Simulation summary

| Compound | Space group | System | Functional | Remark | Result |
|---|---|---|---|---|---|
| monoclinic gallium oxide | - | Ca<sub>Ga</sub>-V<sub>Ga</sub> pair, charge -1, spin 1/2, on the Ga site with 4 O at a mean 1.84 Å and the Ga site with 6 O at a mean 2.00 Å, about C1 symmetry, nucleus: Ga with 6 O at 1.93 to 2.18 Å, 2.18 Å from the atom with the most spin | DD-PBE0 on HSE06 geometries | - | ⁶⁹Ga quadrupole coupling constant 22.6 MHz; N↑ − N↓ in the atom's Voronoi cell 0.002 electrons |
| a-InGaZnO<sub>4</sub> (low density, 5.53 g/cc) | - | Zn atom (neighbours O at 1.93, 2.02, 2.02 and 2.27 Å; H at 1.88 Å; nearest metal Zn at 2.96 Å; 1.88 Å from the defect) at an O vacancy with one H 2.3 Å away (charge 0; as H on metal; the missing O was bonded to 1 Ga and 2 Zn; the metals nearest to the vacant site are Ga at 1.6 Å, Zn at 2.0 Å, Zn at 2.7 Å, Ga at 3.0 Å and Ga at 3.7 Å) | LAK on r²SCAN geometries | not checked against measurements; a learned potential made the glass; the structure isn't a minimum in HSE06; it may ionize in a larger cell; the isotropic part lacks core polarization; this form is never the stable one in HSE06 | A<sub>iso</sub>(⁶⁷Zn) 15.1 MHz; zinc-67 principal hyperfine parameter A of smallest magnitude 10.6 MHz; intermediate-magnitude principal value of the ⁶⁷Zn hyperfine tensor 13.6 MHz; ⁶⁷Zn hyperfine tensor eigenvalue of greatest magnitude 21.1 MHz |
| o-hafnium oxide | Pca2<sub>1</sub> | Zr<sub>Hf</sub>-V<sub>O</sub> pair, charge -1, spin 1/2, on the O site with 4 Hf at a mean 2.18 Å, about C1 symmetry, nucleus: Zr with 6 O at 2.10 to 2.42 Å, part of the defect and with the most spin | HSE06 | hardly checked against measurements for such a metal; the electron may be partly the host's own; the orbital term is left out, and may be large; the isotropic part lacks core polarization | axial hyperfine parameter b of ⁹¹Zr (defined by A∥ = a + 2b) 10.2 MHz |
| zinc-blende silicon carbide | - | point defect Ir<sub>Si</sub>, 3C polytype, charge 0, spin 1/2, about Cs symmetry, nucleus: Si with 4 C at 1.88 to 1.91 Å, 3.1 Å from the atom with the most spin | HSE06 | probably depends on the cell's size; the isotropic part lacks core polarization | isotropic hyperfine constant a(²⁹Si) -10.7 MHz; axial component b of the ²⁹Si hyperfine tensor (A∥ = a + 2b) -0.75 MHz |
| Al<sub>2</sub>SbAs | P-4m2 | point defect Pd<sub>Al</sub>, ordered phase of the alloy | DD-RSH-CAM | - | highest stable charge state 1 e |
| Mo in fcc Rh (at the Σ7 (321)[-111] STGB) | - | substituted for Rh, areal solute concentration 1.23 atoms/nm² | r²SCAN + Landauer transport | this method missed its lab check on pure metals' clean boundaries; the solute hardly binds there; the solute's site lies off the boundary plane; may not be converged | added area-specific resistance vs. the undoped boundary 0.046 fΩ m²; areal resistance 0.549 fΩ m²; 1 − T̄ (T̄ = mean electron transmission probability) 55.9 %; Landauer conductance per unit area 1.018 ×10¹⁵ S/m² |
| Mo(CH<sub>2</sub>CHCHCH<sub>2</sub>) on the (110) surface of molybdenum precovered with 8.0 oxygen atoms per nm² | - | 1.12 nm² of surface per periodic cell | optB88-vdW//rev-vdW-DF2 | the same calculation in rev-vdW-DF2 missed its lab check on clean surfaces | formation energy E<sub>f</sub> with respect to solid molybdenum and gaseous CH<sub>4</sub> and H<sub>2</sub> 4.35 eV |
| beta-silicon nitride | P6<sub>3</sub>/m | Al<sub>Si</sub>-V<sub>N</sub> pair, on N bonded to 3 Si at 1.73 Å on average, magnetization 0 μB per cell at charge +2 and 1 μB per cell at charge +1 | r2SCAN | a lower electronic state was found; one charge is never the lowest (negative U); the carrier changes its orbital on the way; from an extrapolated curve; such barriers missed their lab check, and real ones can be far lower | classical activation energy for electron capture at charge +2, from the CC diagram 0.60 eV |
| Pca2_1 Hf<sub>0.5</sub>Zr<sub>0.5</sub>O<sub>2</sub> (101) slab in vacuum (6 cation layers) | - | c-axis polarization, alternating hafnium and zirconium planes, uptake of 1 OH⁻ per 37 Å² on the positive face and as many H⁺ on the negative face | PBEsol on r²SCAN+rVV10 geometries | not checked against measurements; the bare film is only metastable | ΔE per surface charge pair added by H<sub>2</sub>O uptake, vs. the bare slab (negative if favorable) -2.767 eV |
| reaction CH<sub>3</sub>OH* → CH<sub>3</sub>O* + H* on Ir(111) precovered with 1.9 hfac per nm² | - | 1.61 nm² cell, hfac: hexafluoroacetylacetonate | harmonic transition-state theory on rev-vdW-DF2 | this method missed its lab check on clean surfaces' barriers; the barrier may be too high, as the path starts above the reactants' lowest state | log10 of the forward rate constant in s⁻¹ at 200 °C 3.8; log10 of the forward rate constant in s⁻¹ at 300 °C 5.3; log10 of the forward rate constant in s⁻¹ at 400 °C 6.4; log10 of the reverse rate coefficient in s⁻¹ per surface site at 300 °C, for unit coverages of the reacting species 7.5 |
| the gas-phase reaction WOF4(NCMe) → WOF4 + MeCN | - | NCMe: acetonitrile | ωB97M-V//PBE0-D3(BJ) | this method missed its lab check | ΔG<sub>r</sub> at 298 K and 1 bar 33 kJ mol⁻¹; ΔG<sub>r</sub> at 500 K and 1 bar 3 kJ mol⁻¹; ΔG<sub>r</sub> at 700 K and 1 bar -27 kJ mol⁻¹ |
| alpha-Al2O3 | R-3c | Ga on Al's site next to N on O's site, charge +2, spin 1/2, about C1 symmetry, nucleus: Al with 6 O at 1.84 to 2.04 Å, 2.88 Å from the atom with the most spin | r²SCAN on HSE06 geometries | - | e²qQ/h of ²⁷Al 5.93 MHz; N↑ − N↓ in the atom's Voronoi cell 0.009 electrons |
| Si<sub>40</sub>O<sub>70</sub> model of amorphous SiOₓ with x = 1.75 | - | reaction Si-Si + HBr → Si-Br + H-Si of one molecule with one Si-Si bond, for a typical Si–Si bond of 2.35 Å, with 3 O and 1 Si neighbors on the attacked atom and 3 O and 1 Si on the leaving atom, whose other bonds make angles of 106°, 109° and 117° with this bond | r²SCAN+rVV10 | this method missed its lab check on reaction energies; the glass is a bond-switching model; other bonds change too | ΔG<sub>r</sub> (T = 25 °C, p<sub>i</sub> = 1 bar for every gas) 1.47 eV; ΔG<sub>r</sub> (T = 400 °C, p<sub>i</sub> = 1 bar for every gas) 2.07 eV; ΔG<sub>r</sub> (T = 900 °C, p<sub>i</sub> = 1 bar for every gas) 2.85 eV |
| HfO2/nitrided SiO2 on Si(001) | - | model's 2 Hf atoms bonded to five O in the amorphous HfO2 in a stack | PBEsol on HSE06 geometries | atoms' shifts narrowly missed their lab check; one small model of the interface; the frozen core made Hf's shifts 21% too large in test molecules | mean initial-state Hf 4f core-level shift (CLS), referenced to the average BE inside the a-HfO<sub>2</sub> -0.09 eV; min. initial-state Hf 4f CLS (vs. a-HfO<sub>2</sub> interior average) -0.35 eV; maximum initial-state Hf 4f binding energy minus the corresponding average inside the amorphous HfO<sub>2</sub> 0.18 eV |
| ZrSiO4 | I41/amd | P on Si's site next to interstitial H, charge -1, spin 1/2, about C1 symmetry, nucleus: O with 1 Si at 1.61 Å and 2 Zr at 2.19 to 2.23 Å, 2.23 Å from the atom with the most spin | DD-PBE0 on HSE06 geometries | this charge is never the stable one; the sign means little, as η is near 1 | ¹⁷O C<sub>Q</sub> -2.79 MHz |
| Ti5Si3 | P63/mcm | Ge on Ti's site, the lowest of the inequivalent sites, rich limits set by the pure elements or spontaneous vacancies, ignoring other compounds | r2SCAN | not checked against measurements | solution energy of Ge under Ti-rich conditions, relative to bulk Ge 2.35 eV; solution energy of Ge under Si-rich conditions, relative to bulk Ge 1.05 eV |
| atomic N adsorbed on Ru(0001) precovered with 1.9 chd per nm² | - | 1.59 nm² cell, chd: 1,3-cyclohexadiene | optB88-vdW//rev-vdW-DF2 | the same calculation in rev-vdW-DF2 missed its lab check on clean surfaces; the clean surface's cell may differ in width | adsorption energy penalty vs. the clean surface (positive = weaker binding) 0.03 eV |
| amorphous In-Ga-O with In:Ga = 1:1 | - | In atom (bonded to 6 O; 3.66 Å from the defect) at an O vacancy holding two H (charge 0; as two H on metals; the missing O was bonded to 3 In and 1 Ga; nearest metals In at 1.9 Å, In at 2.1 Å, Ga at 2.4 Å, In at 2.5 Å and In at 3.9 Å) | HSE06 on r²SCAN geometries | such values missed their lab check, which had only other elements; a learned potential made the glass | ¹¹⁵In quadrupolar coupling constant C_Q -86 MHz |
| Si(111), with one H on each top Si atom, then modified (H replaced by I: 0.9 per nm²) | - | recoil ejection of SiI from the surface, kick along the outward normal to the group SiI as a whole, which has 3 Si-Si bonds to the surface and whose Si lies 2.49 Å below the highest atom, 1.15 nm² cell at 0 K | r²SCAN+rVV10 on r²SCAN geometries | the same calculation in r2SCAN missed its lab check on differences between elements' cohesive energies | energy to remove a neutral SiI fragment to infinity without any relaxation 6.62 eV |
| single oxygen vacancy near the interface between (100)-oriented orthorhombic HfO<sub>2</sub> and the amorphous SiO<sub>2</sub> beneath it | - | distance into orthorhombic HfO<sub>2</sub> from interface 2: 5.7 Å, site with 3 Hf bonds | HSE06 | one site in one model; this method missed its lab check | ε(0/-2) − E<sub>VBM</sub>, a-SiO<sub>2</sub> 5.71 eV; E<sub>CBM</sub>(a-SiO<sub>2</sub>) − ε(0/-2) 1.76 eV |
| amorphous In-Ga-Zn-O (In:Ga:Zn = 2:3:1) | - | O atom (neighbours Ga at 1.81 Å (which has 4 O), In at 2.14 Å (5 O), In at 2.17 Å (4 O); 3.38 Å from the defect) at an O vacancy (charge 0; the missing O was bonded to 3 In; nearest metals In at 1.8 Å, In at 2.0 Å, In at 2.5 Å, Zn at 3.4 Å and Ga at 3.5 Å), spectrum broadened by 1 eV, photon energies calibrated using the experimental ZnO peak | r²SCAN with a full core hole | not checked against measurements; a learned potential made the glass | O K-edge absorption intensity at the top of peak 1 of 3 (as a cross section) 0.88 Mb; X-ray absorption cross-section σ at the 2nd of 3 O K-edge peaks 0.96 Mb; absolute height of the 3rd of 3 oxygen K-edge absorption peaks 0.52 Mb |
| reaction SiH3Cl* → SiH2Cl* + H* on Si-terminated MnP-type RhSi(011) (axes b < a < c) precovered with 4.4 PF3 per nm² | - | 1.58 nm² of surface per periodic cell | rev-vdW-DF2 | this method missed its lab check on clean surfaces' barriers; it binds differently on the clean surface | difference in gas-referenced transition-state energy between the covered and clean surfaces (covered − clean) 0.30 eV |
| OH-terminated anatase TiO<sub>2</sub>(001) (4.7 terminal OH nm⁻²) | - | surface Ti atom (bonded to 5 O, and to O of the adsorbate; 1.5 Å below the adsorbate-free surface's top heavy atom) beside the adsorbed product of the step O-H* + Ti(OEt)4 → O-Ti(OEt)3* + EtOH, coverage = 0.78/nm2 | r²SCAN on r²SCAN+rVV10 geometries | the real surface's full reconstruction is left out; the product may have lower forms | Bader atomic charge q(Ti) in the electronic ground state 2.32 e; Ti Bader charge (core-hole state, incl. hole charge) 2.11 e |
| amorphous In-Ga-O with In:Ga = 1:5 | - | O atom (bonded to 3 Ga; 2.90 Å from the defect) at an O vacancy (charge +2; the missing O was bonded to 1 In and 2 Ga; nearest metals Ga at 2.5 Å, In at 2.7 Å, In at 3.4 Å, Ga at 3.6 Å and Ga at 3.7 Å) | r2SCAN | not checked against measurements; a learned potential made the glass; includes a lasting rearrangement of the glass; without the cell's charged background, about 0.2 eV higher per unit of positive charge; with the core hole its sign may differ | initial-state O 1s core-level binding energy shift relative to the O average in the defect-free film -0.40 eV; O 1s BE shift (initial state only, same atom, defective minus pristine) -0.57 eV |